DFT results

With r2SCAN, we obtain for Na3BO3 (Cmcm, No. 63) a density of 2.56 g/cm³ and a cohesive energy of 4.70 eV/atom.

Calculations on Li2TbO2 (I4/mmm, No. 139) with r2SCAN yield a density of 7.02 g/cm³, an energy above competing phases of 382 meV/atom and a states at Fermi level of 0.15 per eV per atom.

With r2SCAN+rVV10, we obtain for BaCdSbH (P4/nmm, No. 129) a density of 6.19 g/cm³ and a cohesive energy of 2.90 eV/atom.

Calculations on AgAuBe2 (P21, No. 4) with r2SCAN yield a density of 10.40 g/cm³ and a states at Fermi level of 0.225 per eV per atom.

With r2SCAN, we obtain for Ti3O4(OH)4 (C2) a density of 3.46 g/cm³, an energy above competing phases of 63 meV/atom and a cohesive energy of 5.43 eV/atom.

As measured, Tl2Te (C2/c) has a cohesive energy of 2.22 eV per atom (heats of formation). With r2SCAN+rVV10, we obtain for Tl2Te (P63/mmc, No. 194) a density of 8.17 g/cm³, an energy above competing phases of 70 meV/atom, a cohesive energy of 2.68 eV/atom and a states at Fermi level of 0.10 per eV per atom.

Calculations on CuZn2AlS4 (I-4, No. 82) with r2SCAN yield a density of 3.83 g/cm³, an energy above competing phases of 3 meV/atom and a cohesive energy of 3.75 eV/atom.

As measured, BaS3 (P-421m) has a density of 3.94 g/cm³. With r2SCAN, we obtain for BaS3 (P-421m, No. 113) a density of 3.85 g/cm³, an energy above competing phases of -28 meV/atom and a cohesive energy of 4.01 eV/atom.

Calculations on NaLuO2 (R-3m, No. 166) with r2SCAN yield a density of 7.31 g/cm³, an energy above competing phases of -141 meV/atom and a cohesive energy of 5.83 eV/atom.

With r2SCAN, we obtain for Mg2PtGe (P63/mmc, No. 194) a density of 7.46 g/cm³, a cohesive energy of 3.85 eV/atom and a states at Fermi level of 0.18 per eV per atom.

Calculations on CaCr2As2 (I4/mmm, No. 139) with r2SCAN yield a density of 5.03 g/cm³, an energy above competing phases of 36 meV/atom, a cohesive energy of 3.61 eV/atom and a states at Fermi level of 0.48 per eV per atom.

With r2SCAN, we obtain for HgHf(BO3)2 (R-3, No. 148) a density of 7.34 g/cm³, an energy above competing phases of 19 meV/atom and a cohesive energy of 6.13 eV/atom.

Calculations on ScHf2Se6 (P-31m) with r2SCAN+rVV10 yield a density of 6.53 g/cm³, an energy above competing phases of 61 meV/atom, a cohesive energy of 5.28 eV/atom and a states at Fermi level of 0.31 per eV per atom.

With r2SCAN+rVV10, we obtain for Li3NH(NH2) (Pm) a density of 1.35 g/cm³, an energy above competing phases of 22 meV/atom and a cohesive energy of 3.26 eV/atom.

Calculations on La6PbBi (Fm-3m, No. 225) with r2SCAN yield a density of 7.94 g/cm³, a cohesive energy of 4.14 eV/atom and a states at Fermi level of 1.31 per eV per atom.

In the lab, Nb2O5 (phase not stated) shows a density of 4.55 g/cm³. Calculations on Nb2O5 (C2, No. 5) with PBEsol yield a density of 4.62 g/cm³.